Computed values

At the optB88-vdW level, tetragonal Hf4Se (#122) shows an electronic density of states near the Fermi level (within about 0.2 eV) of 0.357 states/eV per atom.

According to PBEsol, hexagonal CaLaRh4In2 (11-20) (#187) (6.8 Å thick film) has a calculated energy band gap of 0.00 eV.

According to HSE06, the (110) surface of Ti5RuFe4 (P4/mmm) (8.3 Å film) has an electronic density of states near the Fermi level (within about 0.2 eV) of 0.519 states/eV per atom.

At the HSE06 level, CeZn2Al2 (I4/mmm) shows a calculated energy band gap of 0.00 eV.

According to HSE06, tetragonal LaCoSb2 (100) (#129) (10.9 Å thick film) (remark: doubtful) has a work function Φ of 3.84 eV.

According to r2SCAN, monoclinic Pd2Ni (#12) has an electronic density of states near the Fermi level (within about 0.2 eV) of 0.927 states/eV per atom, a spin polarization near the Fermi level of -71.09 % and a largest single-site spin moment (m_max) of 1.029 Bohr magnetons.

At the r2SCAN level, trigonal lithium hexafluorozirconate (11-20) (7.5 Å thick film) shows a surface formation energy of 1.00 J m-2.

According to PBEsol, a neutral Hf_Zn center in tetragonal Hf4Ir3Zn (#139) (32 atoms per supercell, pure elements as reference) has a defect formation enthalpy ΔHf of 0.75 eV.

At the PBEsol level, rhombohedral NiCuSn6 (#148) shows a frequency of the lowest Γ-point optical mode (negative values denote imaginary frequencies) of 38.28 1/cm.

At the PBEsol level, a neutral v_Zn center in cubic YZrZn4 (#216) (24-atom supercell) shows an electronic density of states near the Fermi level (within about 0.4 eV) of 0.945 states/eV per atom.

According to r2SCAN, a Co_Fe center in rhombohedral MnFe3Si4 (#146) (1 of 12 replaced) (remark: doubtful) has a substitution energy of -0.43 eV.

At the PBEsol level, an Au_Ge center (site 4 of 5) in triclinic SnGe5SeTe5 (#1) (1 of 10 replaced) shows an a of 4.126 Å, a b-axis length of 7.200 Å, a length of lattice vector c of 11.20 Å, an avg. dopant–NN distance (6 neighbors) of 2.949 Å and a volume change per atom of -2.587 %.